We ran r2SCAN+rVV10 on RuCp2 adsorbed on bare IrO2(110) (coverage 0.83 per nm², intact) (remark: partly dissociated, with a bond stretched by over 18%; distant slab atoms move, so it may depend on the cell's size; the thin slab distorts) and found that its largest Δd(C-H) on adsorption is 0.023 Å.